formula, symmetry, system, functional, remark, result
chalcopyrite ZnSiP2, "I-42d, tetragonal", "antimony-on-zinc substitution, site fraction 1/10", DFT-HSE06, doubtful, net magnetic moment of the simulation cell (spin only) 0.000 μ_B; maximum spin magnetic moment on a single atom 0.000 μ_B
Ta3In (110), "P4/mmm, tetragonal", 12.1 Å thick layer, DFT-r2SCAN, -, mean nearest-neighbour distance 2.807 Å; geometric slab thickness excluding atomic radii 10.47 Å; smallest interatomic separation 2.712 Å
Hg2STe (110), "I-42d, tetragonal", 6.6 Å thick layer, DFT-PBEsol, -, ionization potential 5.17 eV
ScInO3, "R3, rhombohedral", -, DFT-r2SCAN, -, cell parameter a 5.452 Å; cell parameter along the c axis 15.03 Å
MgAl2Se4, "R-3m, rhombohedral", "atomically thin sheet, 1-layer", DFT (LDA), -, electron affinity χ 3.77 eV
Mo3ReS4Se4, "Imm2, orthorhombic", -, r2SCAN+rVV10, -, cell parameter a 3.222 Å; unit cell dimension b 25.53 Å; cell parameter along the c axis 5.631 Å
Pd3Se2 (0001), "R32, rhombohedral", 10.4 Å thick layer, optB88-vdW, -, electron work function 5.24 eV
Y2ZnSn (001), "P2_1/m, monoclinic", 7.9 Å thick layer, DFT-HSE06, -, computed energy band gap 0.00 eV
Re2SSe3, "P-1, triclinic", "atomically thin sheet, layer count 2", optB88-vdW, -, electron affinity χ 4.14 eV
BaHAt (100), "P4/nmm, tetragonal", 9.4 Å thick layer, DFT-HSE06, -, computed minimum direct energy gap 3.702 eV
MnPt2Se6, C2/m, "sheet, 1 layer", HSEsol, -, ionization potential 5.73 eV
CaInF6 (001), "Fm-3m, cubic", 12.9 Å thick layer, DFT (LDA), doubtful, electron work function 9.65 eV